1. near-interfacial V_O in an amorphous ZrO2/Al2O3 bilayer, both layers amorphous, 0.9 Å into the amorphous Al2O3 from interface 1, at a site bonded to 2 Al + 1 Zr: hybrid DFT (HSE06) (remark: one site in one model; a metastable level; includes a wider rearrangement of the stack; not converged with the cell's size; a lower structure may be missing; this method missed its lab check) E(+2/+1) − EV, with EV of amorphous ZrO2 4.55 eV, trap depth below the conduction band of amorphous ZrO2, +2/+1 transition 0.51 eV, E(+2/+1) − EV, with EV of amorphous Al2O3 4.57 eV, trap depth below the conduction band of amorphous Al2O3, +2/+1 transition 0.87 eV
2. near-interfacial V_O in an amorphous ZrO2/SiO2 bilayer, both layers amorphous, 0.3 Å into the amorphous ZrO2 from interface 1, at a site bonded to 1 Si + 1 Zr: HISS (remark: one site in one model; a lower structure may be missing; the same calculation in HSE06 missed its lab check) E(+2/0) − EV, with EV of amorphous ZrO2 3.85 eV